Simulation summary

LaLi3Al2 (No. 191), uniaxial strain ε = +0.5% along [11-20] / r2SCAN meta-GGA / average volume per atom: 20.9 A^3/atom